First-principles data

r²SCAN predicts that orthorhombic Be₄RuCo₃ (Fmm2) has an E_f of -0.17 eV/atom.

r²SCAN gives cubic antiperovskite ZnNi₃N an average volume per atom of 10.3 Å³/atom.

r²SCAN predicts that rhombohedral NaTaB₂O₆ (R3̄) has an incompressibility of 66 GPa.

r2SCAN+U+rVV10 gives WOCl3 (C2) a calculated E_g (direct) of 1.28 eV.

GGA-PBE predicts that cubic Mn₂CsF₆ (Fd3̄m) has a maximum local magnetic moment of 3.76 Bohr magnetons, a magnetization of 0.68 T, a magnitude of the spin polarization at the Fermi level of 100 % and an energy of the lowest non-ferromagnetic order relative to the ferromagnetic state of 29 meV per magnetic atom.

r²SCAN predicts that tetragonal Fe₂KRbO₄ (I4̄) has an E_f of -1.79 eV/atom.

r²SCAN predicts that trigonal LuTbCF₂ (P3m1) has an E_f of -2.69 eV/atom.

a study of an altermagnet's splitting in HSE06 (with r2SCAN+rVV10's k-mesh correction) gives monoclinic ReCl₄ (rhenium tetrachloride) (C2) an average altermagnetic splitting ⟨ΔE⟩ from HSE06 of 0.051 eV.